Simulation summary

monoclinic hafnium oxide, lutetium–tungsten complex (Lu_{Hf}–W_{Hf}), lowest formation energy configuration for each q
functional: r2SCAN
remark: not checked against measurements
relaxation volume (charge +1, Fermi level at the valence band top): -1.3 Å³
relaxation volume (charge +1, Fermi level at the conduction band bottom): -0.4 Å³
slope of the formation energy with tensile biaxial strain in the (001) plane (charge +1, Fermi level at the valence band top): 26 meV/%
slope of the formation energy with tensile strain under uniaxial stress along [100] (charge +1, Fermi level at the valence band top): 36 meV/%